Simulation summary

With LAK on r2SCAN geometries, we obtain for an O atom (neighbours Ga at 1.83 Å (which has 3 O), Zn at 1.99 Å (3 O), In at 2.13 Å (5 O); 2.75 Å from the defect) at an O vacancy holding one H (charge -1; as H on metal; the missing O was bonded to 1 In, 2 Ga and 1 Zn; nearest metals Ga at 1.9 Å, Ga at 2.2 Å, In at 2.3 Å, Ga at 2.9 Å and Zn at 3.0 Å) in amorphous InGaZnO₄ with a low mass density of 4.75 g cm⁻³ (remark: such values missed their lab check; a learned potential made the glass; metals trap two of the electrons, and in HSE06 such forms are almost never as stable as charge +1) a ¹⁷O C_Q of 4.21 MHz and an EFG asymmetry parameter η of 0.18.